According to r2SCAN+rVV10, an O atom (bonded to C, and to Ge of the surface) of intact adsorbed HCOOH on bare Ge(100) in the p(2×2) buckled-dimer reconstruction (coverage 0.78 per nm²) has an oxygen–carbon bond length of 1.23 Å, an O(adsorbate)-Ge(surface) bond distance of 2.09 Å and a z − z(top heavy atom of the adsorbate-free surface) of 1.2 Å. At the PBEsol on r2SCAN+rVV10 geometries level, a shorted capacitor of tetragonal (P4mm) PbZr0.5Ti0.5O3 (001) between Pt(001) electrodes (17 cation planes thick, ending in PbO, ordered alloy, fcc Pt strained to fit the film, abrupt single-domain model) (remark: the same calculation in r2SCAN+rVV10 missed its lab check; includes any change in the interface's bonding) shows a change in the interfacial barrier E_C − E_F on ferroelectric switching (P away from minus toward the electrode) of 0.44 eV. At the DFT (LDA) level, wurtzite Al₀.₆₇Sc₀.₃₃N containing 4.17 at.% lanthanum relative to total cations (stress-free, one quasi-random Al30Sc16La2N48 cell, single domain) (remark: not checked against measurements) shows an e33 of 2.76 C/m2, an e31 of -0.75 C/m2, an e15 of -0.36 C/m2 and a substrate-clamped piezoelectric coefficient (e31,f) of -2.70 C/m2. According to DFT-r2SCAN, a Ga atom (bonded to 4 O; 2.67 Å from the defect) at interstitial H (charge +1; as a hydroxyl; nearest metals Zn at 2.3 Å, Ga at 2.4 Å, Ga at 2.7 Å, Zn at 2.9 Å and Zn at 3.1 Å) in In-Ga-Zn oxide (amorphous, 1:1:2 metal atomic ratio) (remark: such values missed their lab check; a learned potential made the glass; includes a lasting rearrangement of the glass) has a quadrupole interaction constant C_Q of the ⁷¹Ga nucleus of 16.5 MHz and a quadrupolar asymmetry parameter η_Q of 0.33. At the HSE06 ΔSCF level, an N atom (bonded to 3 Si at 1.68 to 1.82 Å; 2.8 Å from the defect's centre; 6.6 Å into the amorphous Si3N4 from the interface) at an N dangling bond (backed by two Si) (charge -1; 5.1 Å into the amorphous Si3N4 from the interface) in a stack of SiO₂ over Si₃N₄ (model #2) (remark: atoms' shifts narrowly missed their lab check; one small model of the interface) shows a N 1s BE shift (reference: mean peak position inside the amorphous Si₃N₄, defect absent) of -0.85 eV. According to DFT-r2SCAN, Mo_Ga in β-Ga₂O₃ (No. 12) (charge +3, on the Ga site with 4 O at 1.84 to 1.87 Å, atom: O with 1 Mo at 1.76 Å and 1 Ga at 2.19 Å, 1.8 Å from the defect) has a ground-state Bader charge of O of -1.05 e and a Bader charge difference Δq of O (defective minus pristine crystal) of 0.26 e. At the harmonic transition-state theory on r2SCAN+rVV10//rev-vdW-DF2 level, the reaction SiH4* → SiH3* + H* on Si-terminated tetragonal MoSi2(112) precovered with 12.1 O per nm² (1.24 nm² cell) (remark: the same calculation in rev-vdW-DF2 missed its lab check on clean surfaces' barriers; the layer has a lower arrangement that the search missed; the barrier may be too high, as the path starts above the reactants' lowest state; the surface itself rearranges; the layer rearranges into a higher form than its reference, and a lower one may exist; may include a further rebuilding of the surface) shows a log10 of the reactive sticking probability at 300 °C, assuming no blocking by the layer of -6.5. According to HSE06 (relaxed in HSE06), a substitutional nitrogen impurity (N_O) in amorphous In-Ga-Zn-O of composition In:Ga:Zn = 3:1:1 (at an O site originally bonded to Zn at 2.07 Å, In at 2.12 Å, In at 2.16 Å, In at 2.22 Å) (remark: a learned potential made the glass; not checked against measurements, and a related check on crystals missed; one site in one model) has a donor ionization energy (0/+) of 0.52 eV, a (-/0) thermodynamic transition level below the conduction band edge of 1.18 eV, a (-/+) thermodynamic transition level above the valence band edge of 1.53 eV, a (0/+) thermodynamic transition level above the valence band edge of 1.86 eV and an acceptor ionization energy (-/0) of 1.21 eV. According to transition-state theory on optB88-vdW//r2SCAN+rVV10, the reaction MoOF4 → MoF4* + O* at a full inhibitor layer of acetic acid (bound by AcOH → C2H3O2* + ½ H2; 7.4 per nm²) on W(110) (clean surface) (1.48 nm² cell, gas at 10 Pa) (remark: not checked against measurements; each molecule is taken to wait as the bound ion; from a constrained structure, not a true saddle; the adsorbed precursor is ionized, so this holds only at about one per cell; the inhibitors move aside, over an unknown barrier; with estimated vibrations) has an Arrhenius activation energy at 400 °C, relative to the adsorbed state of 2.76 eV, a log10[k(400 °C)/s⁻¹] for the adsorbed precursor state reacting of -10.0 and a log10 of the one-way (forward) rate per site in s⁻¹ at 400 °C, with no reverse reaction of -12.2. According to LAK on r2SCAN geometries, an O atom (bonded to 1 In, 1 Ga and 1 Zn; to 1 In, 1 Ga and 2 Zn without the defect; 2.64 Å from the defect) at an O vacancy (charge +2; the missing O was bonded to 2 Ga and 1 Zn; nearest metals Ga at 2.1 Å, Zn at 2.2 Å, Ga at 2.6 Å, Zn at 3.0 Å and In at 3.2 Å) in InGaZnO₄ in the amorphous phase (remark: such values missed their lab check; a learned potential made the glass) has a ¹⁷O NMR quadrupolar coupling parameter C_Q of 3.22 MHz. According to r2SCAN-D4//PBE0-D3(BJ), the gas-phase reaction InCl2(hfac) → InCl2 + hfac (hfac: hexafluoroacetylacetonato) (remark: not checked against measurements) has a bond dissociation enthalpy, ΔH_298 of 356.5 kJ/mol. At the r2SCAN+rVV10 level, the reaction Si-O + HBr → Si-Br + H-O of one molecule with one Si-O bond in organosilicate glass (SiCOH) with one methyl group to each Si (modelled as Si22C22O33H66) (at one 1.63 Å bond picked as typical, with the attacked Si bonded to 3 O and 1 C, and the leaving O to 2 Si at an angle of 148° to the bond) (remark: the glass is a bond-switching model; rough, as the saddle's unstable mode wasn't resolved) shows a ΔE_ZPE at the TS (vs. free gas + empty glass) of 0.12 eV. At the LC-ωPBE-D3(BJ)/SMD//B3LYP-D4 level, the aqueous reaction H2O + SiCl(OH)2(OSiH3) → HCl + Si(OH)3(OSiH3) (undissociated molecules at 1 mol/L in pure water, no explicit solvent) (remark: checked against only a few measurements) shows a ΔG_rxn at 25 °C of -9.4 kJ/mol. According to r2SCAN + Boltzmann transport with electron-phonon scattering, Zr₂InC MAX phase (remark: this method missed its lab check on Hall coefficients for a constant mean free path; so anisotropic that a polycrystal's value can lie far from the mean) has a low-field ordinary Hall constant at 295 K for a field applied along the a direction (positive if hole-like) of -0.075 ×10⁻¹⁰ m³/C, a weak-field ordinary Hall constant at 295 K for a c-axis field (positive if hole-like) of 2.87 ×10⁻¹⁰ m³/C, a direction-averaged ordinary low-field Hall coefficient R_H at 295 K (negative for electrons) of 0.905 ×10⁻¹⁰ m³/C and a Hall mobility μ_H limited by electron-phonon scattering (T = 295 K, from orientationally averaged quantities) of 6.0 cm2/V·s. At the BEEF-vdW on rev-vdW-DF2 geometries level, an ordered monolayer of the phosphonic acid C11H23O3P (R-PO(OH)2 → RPO3H* + H*, R = undec-10-enyl, H* on a surface anion) on bare α-Al2O3(0001) (3.41 molecules per nm², 2 per cell) (remark: not checked against measurements; protons moved, so the layer isn't quite the equation's product; includes a rearrangement of the surface) shows a ΔE_rxn per molecule (vs uncoated surface + gas, negative if favourable) of -4.04 eV. At the rev-vdW-DF2 level, cyclo[CCH₂CH₂CHCH(O)CH₂CH₂CH]* + * → cyclo[CCCH₂CH₂CH(O)CHCH₂CH₂]* + H* over Ir(211) (remark: this method missed its lab check) shows an E_TS − E_IS, with the adsorbed reactant as initial state of 0.29 eV.